DFT results

crystal; system; theory; remark; σ_surf along the 5.13 Å cell vector (tension-positive convention) [N/m]; surface stress σs perpendicular to the 5.13 Å cell vector (negative if compressive) [N/m]; abs. shear surface stress (along the 5.13 Å cell axis) [N/m]
substrate-free ZrO₂ film 6 cation layers thick, cut parallel to the (001) plane of the monoclinic P21/c crystal; with 2 H2O taken up on each face per 27 Å² cell; r²SCAN+rVV10; not checked against measurements; 0.02; 1.22; 0.54